Simulation summary

PBEsol at r²SCAN's lattice predicts that the (Zr_{Si}–H_{i}) defect complex in α-quartz silica (charge +1, C1 symmetry, local vibrational mode: the only one, mainly a stretch of O-H) (remark: rough, as the stretch pulls hard on its neighbours) has a harmonic frequency ω of 2870 cm^-1.
r²SCAN+rVV10 predicts that the band of the O-Si stretch of SiH2 bonded to Cl and O (one mode per cell) at the reacting site after the step O-H* + SiH2Cl2 → O-SiH2Cl* + HCl on hydroxylated α-Al2O3(0001), with 15.3 bridging OH per nm² (1.4 nm² cell) (remark: such values missed their lab check in r2SCAN+rVV10; the product may have lower forms) has a harmonic frequency ω of 967 cm^-1 and a harmonic vibrational frequency upon H-to-D isotopic substitution of 969 cm^-1.
PBEsol predicts that the band of the C-H stretch of CH bonded to two C and Hf (5 modes per cell) at the reacting site after the step N-H* + HfCp(NMe2)3 → N-Hf(C5H5)(NMe2)2* + HNMe2 on β-Si3N4(0001) with 6.0 NH2 and 6.0 NH per nm² (1.5 nm² cell) (remark: such values missed their lab check in r2SCAN+rVV10; the product may have lower forms) has an intensity-weighted ⟨ν̃_harm⟩ of 3142 cm^-1.
rev-vdW-DF2 gives the band of the Si-H stretch of SiH bonded to C and two Si (one mode per cell) at the reacting site after the step SiH2Cl2(g) → SiHCl2* + H* (at the two atoms of one dimer (bare Si and bare C)) on clean, 2×1-reconstructed (001) face of silicon (in-plane cell area of 2.4 nm²) (remark: the product may have lower forms) a harmonic frequency ω of 2090 cm^-1.
r²SCAN+rVV10 predicts that the band of the wag of H bonded to two Ga (one mode per cell) at the reacting site after the step H2O(g) → OH* + H* (at an adatom and the nearest rest atom (bare Ga and bare Ga)) on clean GaN(0001)-2×2 with Ga adatoms (in-plane cell area of 1.0 nm²) (remark: the product may have lower forms) has a harmonic frequency ω of 603 cm^-1 and a harmonic vibrational frequency upon H-to-D isotopic substitution of 427 cm^-1.
rev-vdW-DF2 predicts that the band of the N-H stretch of NH bonded to three Ti (12 modes per cell) on TiN(111), with a full layer of NH in the places of the next N (in-plane cell area of 0.9 nm²) (remark: such values missed their lab check in r2SCAN+rVV10; an idealized termination) has an intensity-weighted ⟨ν̃_harm⟩ of 3375 cm^-1.
r2SCAN predicts that the (P_{Si}–O_{i}) defect complex in 4H-silicon carbide (4H polytype, charge +1, C1 symmetry, local vibrational mode: the 2nd highest of 3 found about its light atoms, mostly of atoms other than the defect's O and P, in a phonon gap) (remark: its lab check passed, but had no case like this; the defect has a further local mode, which wasn't calculated) has a harmonic frequency ω of 712 cm^-1.
r²SCAN+rVV10 predicts that the band of the bend of SiH bonded to two Ge and Si (2 modes per cell) at the reacting site after the step SiH4(g) → SiH3* + H* (at the two atoms of one dimer (bare Si and bare Si)) on clean Si0.5Ge0.5(001)-2×1 (2.5 nm² cell) (remark: the product may have lower forms) has an intensity-weighted ⟨ν̃_harm⟩ of 612 cm^-1 and a harmonic vibrational frequency upon H-to-D isotopic substitution of 460 cm^-1.
PBEsol at r²SCAN's lattice gives the (N_{O}–P_{Si}) defect complex in hafnium silicate (HfSiO4) (#141) (charge -2, Cs symmetry, local vibrational mode: the 3rd highest of 3, in a phonon gap) (remark: its lab check passed, but had no case like this) a harmonic frequency ω of 761 cm^-1.
PBEsol at r²SCAN's lattice gives F on O's site next to interstitial N in monoclinic HfO2 (P21/c) (charge 0, at a 3-fold site of O, C1 symmetry, local vibrational mode: the only one, mainly a stretch of O-N) (remark: its lab check passed, but had no case like this) a harmonic frequency ω of 888 cm^-1.
rev-vdW-DF2 predicts that the band of the Si-H stretch of SiH bonded to two Ge (one mode per cell) at the reacting site after the step Cl* + H* → HCl(g) (with both atoms from the first of two neighbouring top atoms that aren't dimerised (SiH-Cl and SiH-H); each site atom also has an outer H) on otherwise H-covered Ge(001)-2×1, with its top layer of Si (in-plane cell area of 2.6 nm²) (remark: the product may have lower forms) has a harmonic frequency ω of 2078 cm^-1.
r²SCAN+rVV10 gives the band of the N-H stretch of NH bonded to Al and N (one mode per cell) at the reacting site after the step N2H4(g) → N2H3* + H* (at two bonded surface atoms (bare Al and bare N)) on clean AlN(10-10) (in-plane cell area of 1.2 nm²) (remark: the product may have lower forms) a harmonic frequency ω of 3493 cm^-1, a band position with Morse anharmonic correction of 3328 cm^-1 and a harmonic vibrational frequency upon H-to-D isotopic substitution of 2554 cm^-1.